{"compound": "amorphous Ga-Zn-O with Ga:Zn = 1:2", "system": "O atom (bonded to 1 Ga and 2 Zn; to 1 Ga and 3 Zn without the defect; 3.66 Å from the defect) at interstitial H (charge -1; as H on metal; nearest metals Zn at 1.7 Å, Zn at 1.7 Å, Zn at 2.6 Å, Ga at 2.7 Å and Zn at 2.7 Å)", "method": "r2SCAN", "remark": "such values missed their lab check; a learned potential made the glass; usually not the lowest form at this charge", "nuclear quadrupole coupling constant C_Q of ¹⁷O [MHz]": 2.82, "EFG asymmetry parameter η": 0.76}
{"compound": "amorphous In-Zn-O with In:Zn = 1:5", "system": "O atom (bonded to 2 In and 2 Zn; 3.73 Å from the defect) at interstitial H (charge -1; as a hydroxyl; nearest metals Zn at 2.4 Å, Zn at 2.4 Å, Zn at 2.5 Å, Zn at 2.6 Å and Zn at 2.6 Å)", "method": "LAK on r2SCAN geometries", "remark": "such values missed their lab check; a learned potential made the glass; it may ionize in a larger cell; metals trap two of the electrons, and in HSE06 such forms are almost never as stable as charge +1; includes a lasting rearrangement of the glass", "nuclear quadrupole coupling constant C_Q of ¹⁷O [MHz]": 2.65}
{"compound": "amorphous Ga-Zn-O with Ga:Zn = 2:1", "system": "O atom (bonded to 2 Ga and 1 Zn; 3.60 Å from the defect) at interstitial H (charge +1; as a hydroxyl; nearest metals Ga at 2.5 Å, Zn at 2.6 Å, Ga at 3.2 Å, Zn at 3.3 Å and Ga at 3.3 Å)", "method": "HSE06 on r2SCAN geometries", "remark": "such values missed their lab check; a learned potential made the glass; includes a lasting rearrangement of the glass", "nuclear quadrupole coupling constant C_Q of ¹⁷O [MHz]": 5.71}
{"compound": "amorphous In-Ga-O with In:Ga = 2:1", "system": "O atom (bonded to 3 Ga; 3.67 Å from the defect) at interstitial H (charge +1; as a hydroxyl; nearest metals In at 2.4 Å, In at 2.4 Å, In at 3.0 Å, Ga at 3.1 Å and Ga at 3.1 Å)", "method": "r2SCAN", "remark": "such values missed their lab check; a learned potential made the glass", "nuclear quadrupole coupling constant C_Q of ¹⁷O [MHz]": 4.92, "EFG asymmetry parameter η": 0.12}
{"compound": "amorphous mixed oxide of indium, gallium and zinc in the atomic proportions 4:1:1", "system": "O atom (bonded to 3 In and 1 Ga; 2.86 Å from the defect) at an O vacancy with one H 4.1 Å away (charge -1; as H on metal; the missing O was bonded to 3 In and 1 Ga; the metals nearest to the vacant site are In at 1.6 Å, In at 1.7 Å, In at 2.5 Å, In at 3.3 Å and In at 3.4 Å)", "method": "r2SCAN", "remark": "such values missed their lab check; a learned potential made the glass; it may ionize in a larger cell; metals trap two of the electrons, and in HSE06 such forms are almost never as stable as charge +1", "nuclear quadrupole coupling constant C_Q of ¹⁷O [MHz]": 2.29, "EFG asymmetry parameter η": 0.34}
{"compound": "amorphous Ga-Zn-O with Ga:Zn = 5:1", "system": "O atom (bonded to 2 Ga and 2 Zn; to 1 Ga and 2 Zn without the defect; 3.89 Å from the defect) at an O vacancy holding two H (charge +2; as one H on metal and a hydroxyl; the missing O was bonded to 3 Ga; nearest metals Ga at 1.6 Å, Ga at 2.6 Å, Ga at 3.0 Å, Ga at 3.3 Å and Ga at 3.3 Å)", "method": "HSE06 on r2SCAN geometries", "remark": "such values missed their lab check; a learned potential made the glass", "nuclear quadrupole coupling constant C_Q of ¹⁷O [MHz]": 5.02}
{"compound": "amorphous In-Ga-Zn oxide (In:Ga:Zn = 1:2:1)", "system": "O atom (bonded to 3 Ga at 1.80 to 1.94 Å), defect-free, quenched sample 6", "method": "r2SCAN with semicore states", "remark": "such values missed their lab check; a learned potential made the glass", "nuclear quadrupole coupling constant C_Q of ¹⁷O [MHz]": 5.11}
{"compound": "amorphous In-Ga-Zn oxide (In:Ga:Zn = 3:2:1)", "system": "O atom (bonded to 2 In and 1 Ga; 2.67 Å from the defect) at an O vacancy (charge +2; the missing O was bonded to 2 In and 1 Ga; nearest metals Ga at 2.3 Å, In at 2.5 Å, In at 2.6 Å, Zn at 2.9 Å and In at 3.1 Å)", "method": "HSE06 on r2SCAN geometries", "remark": "such values missed their lab check; a learned potential made the glass", "nuclear quadrupole coupling constant C_Q of ¹⁷O [MHz]": 5.48}
{"compound": "low-density amorphous InGaZnO₄ (4.75 g/cm³)", "system": "O atom (bonded to 1 In, 1 Ga and 1 Zn; to 1 In, 1 Ga and 2 Zn without the defect; 2.11 Å from the defect) at an O vacancy (charge +2; the missing O was bonded to 2 Ga and 2 Zn; nearest metals Ga at 1.7 Å, Zn at 2.1 Å, Ga at 2.5 Å, Zn at 2.7 Å and Ga at 3.1 Å)", "method": "HSE06 on r2SCAN geometries", "remark": "such values missed their lab check; a learned potential made the glass; includes a lasting rearrangement of the glass; the sign means little, as η is near 1", "nuclear quadrupole coupling constant C_Q of ¹⁷O [MHz]": -4.11}
{"compound": "amorphous In-Zn oxide (In:Zn = 2:1)", "system": "O atom (bonded to 2 In and 2 Zn; 3.06 Å from the defect) at an O vacancy holding one H (charge +1; as H on metal; the missing O was bonded to 3 In; nearest metals In at 2.0 Å, In at 2.3 Å, In at 3.4 Å, In at 3.6 Å and In at 3.8 Å)", "method": "r2SCAN", "remark": "such values missed their lab check; a learned potential made the glass", "nuclear quadrupole coupling constant C_Q of ¹⁷O [MHz]": 3.78, "EFG asymmetry parameter η": 0.75}
{"compound": "amorphous In-Ga-O with In:Ga = 1:5", "system": "O atom (bonded to 3 Ga; 3.46 Å from the defect) at an O vacancy (charge +2; the missing O was bonded to 3 Ga; nearest metals Ga at 1.7 Å, Ga at 2.1 Å, Ga at 2.2 Å, Ga at 2.5 Å and Ga at 3.3 Å)", "method": "LAK on r2SCAN geometries", "remark": "such values missed their lab check; a learned potential made the glass", "nuclear quadrupole coupling constant C_Q of ¹⁷O [MHz]": 5.89}
{"compound": "amorphous mixed oxide of indium, gallium and zinc in the atomic proportions 1:3:2", "system": "O atom (bonded to 2 Ga and 1 Zn; to 2 Ga and 2 Zn without the defect; 3.20 Å from the defect) at an O vacancy with one H 3.9 Å away (charge -1; as H on metal; the missing O was bonded to 1 Ga and 3 Zn; the metals nearest to the vacant site are Ga at 1.6 Å, Zn at 1.6 Å, Ga at 2.0 Å, Ga at 3.2 Å and Ga at 3.3 Å)", "method": "r2SCAN", "remark": "such values missed their lab check; a learned potential made the glass; it may ionize in a larger cell; metals trap two of the electrons, and in HSE06 such forms are almost never as stable as charge +1", "nuclear quadrupole coupling constant C_Q of ¹⁷O [MHz]": -3.71, "EFG asymmetry parameter η": 0.68}